Calculated properties

## orthorhombic magnesium carbodiimide (space group Pnnm, orthorhombic)
r2SCAN+rVV10 results
shear modulus: 61 GPa
Young's modulus of elasticity: 152 GPa

## monoclinic SrZnSb₃ (space group C2/m, monoclinic)
r2SCAN+rVV10 results
crystallographic density D_x: 6.03 g/cc
formation energy with respect to competing phases: 4 meV atom⁻¹
E_coh: 2.95 eV/atom
DOS(E_F): 0.08 per eV per atom